DFT results

SrAg2SiSe4 in I222 by r2SCAN+rVV10 and r2SCAN -> stiffness coefficient c11 102 GPa, stiffness coefficient c12 47.2 GPa, stiffness coefficient c13 37.3 GPa, stiffness coefficient c22 55.8 GPa, stiffness coefficient c23 32.2 GPa, stiffness coefficient c33 55.0 GPa
magnesium gallium aluminum sulfide MgGaAlS4 in I-4 by DFT (r2SCAN) -> stiffness coefficient c11 64.7 GPa, stiffness coefficient c12 29.0 GPa, stiffness coefficient c13 38.1 GPa, stiffness coefficient c33 62.0 GPa, stiffness coefficient c44 37.5 GPa, stiffness coefficient c66 31.0 GPa
VP2O7 in P21 by r2SCAN+U and HSE06 -> stiffness coefficient c44 79.6 GPa, stiffness coefficient c55 38.8 GPa, stiffness coefficient c66 58.3 GPa, stiffness coefficient c15 -26.7 GPa, stiffness coefficient c25 -38.3 GPa, stiffness coefficient c35 -22.7 GPa
indium gallium sulfide InGaS3 in Cmc21 by r2SCAN+rVV10 and r2SCAN -> stiffness coefficient c44 3.5 GPa, stiffness coefficient c55 32.5 GPa, stiffness coefficient c66 15.9 GPa